Calculations on AlCaNaTeO6 (#149) with r2SCAN+rVV10 yield an elastic shear modulus of 79 GPa and a tensile modulus of 198 GPa. With r2SCAN+rVV10, we obtain for the lead lanthanum sulfide PbLaS (#59) an elastic shear modulus of 32 GPa and a tensile modulus of 83 GPa. With r2SCAN+U, we obtain for the titanium tantalum oxide Ti24Ta2O53 (#5) an elastic shear modulus of 60 GPa and a tensile modulus of 165 GPa. Calculations on the magnesium hafnium titanium nitride MgHf2TiN4 (#187) with DFT-r2SCAN yield an elastic shear modulus of 150 GPa and a tensile modulus of 366 GPa.